Calculated properties

Ti$_{6}$MnS$_{12}$ [No. 12]; HSE; theoretical energy gap 0.00 eV
GaSb [No. 166]; r2SCAN+rVV10; C$_{11}$ 99.7 GPa; C$_{12}$ 31.9 GPa; C$_{13}$ 26.5 GPa; C$_{33}$ 114 GPa; C$_{44}$ 29.9 GPa; C$_{14}$ -8.7 GPa
AuHfB [No. 63]; r²SCAN; CIELAB lightness 74; a* 4; colour coordinate b* 4; C* 5
CaAuGe [Pnma]; r²SCAN; Drude plasma energy ħΩ_p 2.74 eV; square root of the mean-square Fermi velocity 4.94 ×10⁵ m/s; figure of merit ρ$_{0λ}$ 36.0 ×10⁻¹⁶ Ω m²; minimum unscreened plasma frequency 1.55 eV; plasma frequency along the direction where it is highest 3.50 eV; product of bulk resistivity and mean free path (ρ$_{0λ}$) along the optimal axis 21.9 ×10⁻¹⁶ Ω m²
MoScB$_{4}$ [No. 191]; r²SCAN; orbital-resolved DOS at E$_{F}$ for Sc 3d (eV⁻¹ per Sc atom) 0.28; orbital-resolved DOS at E$_{F}$ for Mo 4d (eV⁻¹ per Mo atom) 0.99; orbital-resolved DOS at E$_{F}$ for B 2p (eV⁻¹ per B atom) 0.13
CeLi$_{2}$Na$_{2}$O$_{4}$ [No. 12]; r²SCAN; electron effective mass along b 7.7 m0
TiPd3Be2 [P4/mmm]; r²SCAN; abs. cross section per particle volume (small sphere in water, 400–700 nm) 16 μm²/μm³; abs. cross section per particle volume (small sphere in water, 700–1350 nm) 4.7 μm²/μm³
RhRuTa$_{6}$ [No. 139], ruthenium-99 Mössbauer spectra; r²SCAN; Ru Mössbauer isomer shift with respect to ruthenium metal 0.04 mm/s; Ru quadrupole coupling constant -0.98 mm/s; electric field gradient (EFG) V$_{zz}$ at ruthenium nuclei -12.6 ×10²¹ V/m²; EFG asymmetry parameter η at the Ru site 0.00
Ni5SiB [P4/mmm]; r²SCAN; N(E$_{F}$) 0.69 per eV per atom
Ra2ReF8 [C2/m]; r²SCAN; magnetization M 0.27 μ_B/atom
Ag$_{2}$Eu [No. 74]; r²SCAN; imaginary part of the interband dielectric function at 3 eV 5.6; imaginary part of the interband dielectric function at 5 eV 4.1
AlNiDy [No. 189]; r²SCAN; average imaginary part of the interband relative permittivity (800–2500 nm) 35
Cu8Au2Ga [P-1]; r²SCAN; mean atoms-in-molecules (AIM) basin volume for Cu 11.6 Å3; mean atoms-in-molecules (AIM) basin volume for Au 18.2 Å3; mean atoms-in-molecules (AIM) basin volume for Ga 12.8 Å3
Ru$_{5}$NiV$_{4}$ [No. 123]; r²SCAN; abs. cross section per particle volume (small sphere in water, 400–700 nm) 6.5 μm²/μm³; abs. cross section per particle volume (small sphere in water, 700–1350 nm) 3.0 μm²/μm³
Ni$_{6}$MgSi$_{4}$ [No. 187]; r²SCAN; CIELAB lightness 76; a* -5; colour coordinate b* -1; C* 5
Cu$_{4}$Sc$_{3}$Si$_{2}$ [No. 189]; r²SCAN; N(E$_{F}$) 0.48 per eV per atom
Al$_{2}$ZnCr [No. 123]; r²SCAN; average imaginary part of the interband relative permittivity (800–2500 nm) 21
PtLaSb [No. 194]; r2SCAN+rVV10; CIELAB lightness 71; a* 5; colour coordinate b* -1; C* 5
LiScI4 [C2/m]; r2SCAN with spin–orbit coupling; valence-band spin splitting 0.00 meV; coefficient α of the SOC-induced valence-band spin splitting 0.00 eV Å; conduction-band spin splitting 0.00 meV; spin-splitting coefficient α$_{CB}$ 0.00 eV Å
SnNiNb$_{2}$ [No. 123]; r²SCAN; volume 16.7 Å3/atom
HgTlBr$_{2}$F [No. 11]; r2SCAN+rVV10; DOS effective mass m*$_{DOS}$ (holes) 2.8 m0; effective DOS N$_{v}$ (T = 300 K) 1.2e+20 cm^-3; valence-band separation E$_{v1}$ − E$_{v2}$ 0.14 eV
ZrMg$_{6}$Y [No. 187]; r²SCAN; imaginary part of the interband dielectric function at 3 eV 9.5; imaginary part of the interband dielectric function at 5 eV 6.4
CaCrC$_{2}$O$_{6}$ [No. 2]; HSE; max abs(m) in Cr atomic spheres 3.18 μ_B
YBS3O12 [C2/c]; r²SCAN; mean atoms-in-molecules (AIM) basin volume for Y 12.3 Å3; mean atoms-in-molecules (AIM) basin volume for B 1.1 Å3; mean atoms-in-molecules (AIM) basin volume for S 3.4 Å3; mean atoms-in-molecules (AIM) basin volume for O 14.9 Å3
Y2ScZr3N6 [C2/m]; r²SCAN; Drude plasma energy ħΩ_p 5.86 eV; square root of the mean-square Fermi velocity 8.35 ×10⁵ m/s; figure of merit ρ$_{0λ}$ 12.4 ×10⁻¹⁶ Ω m²; minimum unscreened plasma frequency 5.71 eV; plasma frequency along the direction where it is highest 6.01 eV; product of bulk resistivity and mean free path (ρ$_{0λ}$) along the optimal axis 11.8 ×10⁻¹⁶ Ω m²
RhCoHfMg [No. 216]; r²SCAN; mean atoms-in-molecules (AIM) basin volume for Mg 5.2 Å3; mean atoms-in-molecules (AIM) basin volume for Hf 13.7 Å3; mean atoms-in-molecules (AIM) basin volume for Co 18.0 Å3; mean atoms-in-molecules (AIM) basin volume for Rh 24.3 Å3
Cr$_{4}$CaO$_{8}$ [No. 166]; r2SCAN+U; electric field gradient (EFG) V$_{zz}$ at calcium nuclei -3.46 ×10²¹ V/m²; EFG asymmetry parameter η at the Ca site 0.00; Ca quadrupolar coupling constant C$_{Q}$ (absolute value) 3.41 MHz; highest NQR transition frequency for Ca 0.731 MHz
VRuAg2 [P4/nmm]; r²SCAN; resistivity × MFP, worst axis 23.5 ×10⁻¹⁶ Ω m²
PtPdSr$_{4}$ [No. 141]; r²SCAN; CIELAB lightness 87; a* -12; colour coordinate b* 27; C* 30
Sn$_{2}$Zr$_{8}$C$_{3}$N$_{3}$ [No. 164]; r²SCAN; Zr 4d PDOS per atom integrated over occupied states 2.8; DOS-weighted average of E − E$_{F}$ over occupied Zr 4d states -3.40 eV; Sn 5s PDOS per atom integrated over occupied states 1.4; DOS-weighted average of E − E$_{F}$ over occupied Sn 5s states -7.85 eV; Sn 5p PDOS per atom integrated over occupied states 2.8; DOS-weighted average of E − E$_{F}$ over occupied Sn 5p states -3.32 eV
BeSO$_{4}$·4H$_{2}$O [No. 120]; r2SCAN+rVV10; S quadrupolar coupling constant C$_{Q}$ (absolute value) 0.036 MHz; highest NQR transition frequency for S 0.018 MHz
C$_{6}$H$_{8}$AgBF$_{4}$N$_{4}$ [No. 2]; r2SCAN+rVV10 shifted to the HSE06 gap; long-wavelength refractive index 1.64; high-frequency dielectric constant 2.70; index of refraction n for 589 nm light 1.67; long-wavelength birefringence 0.146; refractive-index anisotropy at 589 nm 0.158; Abbe number V$_{d}$ 37